First-principles data

Formula, System, Method, Remark, Adsorption energy (negative if bound) [eV]
SiH3N(CH3)2 adsorbate on a C54-type TiSi2(111) slab with Si termination and 1.7 preadsorbed C6H6 per nm², cell cross-section 1.82 nm^2, r2SCAN+rVV10//rev-vdW-DF2, the same calculation in rev-vdW-DF2 missed its lab check on clean surfaces, -1.06
MoI4 on Si-terminated tetragonal MoSi2(112) with 5.6 preadsorbed I atoms per nm², cell cross-section 1.24 nm^2, RPBE//rev-vdW-DF2, the same calculation in rev-vdW-DF2 missed its lab check on clean surfaces; the surface itself rearranges; an adsorbed state may be short-lived; the search may have missed a lower arrangement of the layer, 0.38